First-principles data

We ran MS-PBEl on a (010)-oriented ScAgF₄ surface (space group P2₁/c, monoclinic) (d_slab = 10.3 Å) (remark: doubtful: it includes the strain energy of another functional's geometry) and found that its surface energy per unit area is 0.39 J/m2.